Computed values

Task: estimate the GGA-PBEsol result for ZnO [P6₃mc, #186] (WZ, isotropic in-plane tensile strain in (0001), out-of-plane σzz = 0) (remark: not checked against measurements).
Answer: ideal biaxial strength (first maximum of the true stress) 10.3 GPa and biaxial ε_eng at σ_peak 6.5 %

Task: estimate the GGA-PBEsol result for RuSi [Pm3̄m, #221] (under equibiaxial tensile strain in the (110) plane, relaxed along the normal) (remark: not checked against measurements; in r2SCAN an instability sets in before the peak).
Answer: ideal biaxial strength (first maximum of the true stress) 25.4 GPa and biaxial ε_eng at σ_peak 12 %

Task: estimate the RPBE result for CdTe [F4̄3m, #216] (under equibiaxial tensile strain in the (100) plane, relaxed along the normal) (remark: not checked against measurements; in r2SCAN an instability sets in before the peak).
Answer: ideal biaxial strength (first maximum of the true stress) 6.62 GPa and biaxial ε_eng at σ_peak 27 %